Simulation summary

As dangling bond (backed by one As, one Ga and one In) with added O near the interface of Al2O3 on As-terminated In0.5Ga0.5As(001), 0.9 Å into the In0.5Ga0.5As from interface 1, the upper As-terminated (001) face of In0.5Ga0.5As against Al2O3; HSE06 (remark: one site in one model; the passivant doesn't stay bonded at the defect; the defect moves or rebonds away from this site; this method missed its lab check); isotropic 75As hyperfine parameter at the most spin-polarized atom in charge state -2 184.2 MHz